Simulation summary

In3Ga5P7As (Cm), Ge substituting for Ga (site 2 of 5), 1 in 10 / SCAN+rVV10 (remark: doubtful: the moment doesn't fit the electron count, so bands are partly filled on this k-mesh) / net μ_spin per cell 0.575 μB / highest spin magnetic moment among all atomic sites 0.079 μB